Calculated properties

β-ZrF₄(100) with one added ZrF₄ unit, reaction Zr(CH3)* + F* + Al(CH3)3(g) → Zr(CH3)2* + AlF(CH3)2(g) at the added Zr atom (originally bonded to 6 F), cell area 1.54 nm²
functional: r2SCAN+rVV10
remark: not checked against measurements
reaction energy of the ligand's uptake: 0.25 eV

TiN(111) with a mixed O/OH termination (O:OH = 2:1) filling all sites of the next N layer, surface Ti atom (bonded to 3 O, and to O and N of the adsorbate; 0.8 Å above the adsorbate-free surface's top heavy atom) beside intact adsorbed NO, surface concentration Γ = 1.08 nm⁻²
functional: PBEsol ΔSCF on r2SCAN+rVV10 geometries
remark: its lab check passed, but had no case like this; an idealized termination; a bond of the surface opens
titanium 2p3/2 core-electron binding energy shift (ΔCEBE) from the same level in the substrate: 1.11 eV